| Compound | Space group | Case | Theory | Remark | Work function [eV] |
|---|---|---|---|---|---|
| HfTi2AlN | Cmcm | (110) surface, 11.9 Å film | r2SCAN+SOC | - | 3.44 |
| NiTeS₂ | R3̄m, #166 | (112̄0)-oriented surface, t_film = 5.1 Å | hybrid DFT (HSE06) | - | 4.97 |
| Ni₈Ti | I4/mmm, #139 | (100)-oriented surface, t_film = 11.1 Å | DFT-PBEsol | - | 4.76 |
| GaY₆Sb₂ | P6̄2m, #189 | (101̄0)-oriented surface, t_film = 7.1 Å | DFT-PBEsol | - | 3.19 |
| SrCuO4 | P-1 | (001) surface, 18.4 Å film | hybrid DFT (HSE06) | doubtful | 5.33 |
| CuRbFCl₂ | I4/mcm, #140 | (100)-oriented surface, t_film = 3.6 Å | DFT (LDA) | - | 6.28 |
| TiV2Ir | F-43m | (110) surface, 4.3 Å film | DFT (r2SCAN) | - | 4.41 |
| CrCo4 | I4/m | (110) surface, 3.9 Å film | hybrid DFT (HSE06) | doubtful | 3.83 |
| plutonium trichloride | P6₃/m, #176 | (0001)-oriented surface, t_film = 8.3 Å | LDA+U | doubtful | 6.16 |
| Fe₂Sb₃ | R3̄c, #167 | (101̄1)-oriented surface, t_film = 10.4 Å | HISS | doubtful | 4.60 |
| WCo5Pt6 | Cmmm | (010) surface, 11.3 Å film | DFT-PBEsol | - | 5.14 |
| Ga₄CoRh₂La | R3̄m, #166 | (112̄0)-oriented surface, t_film = 8.3 Å | hybrid DFT (HSE06) | - | 4.03 |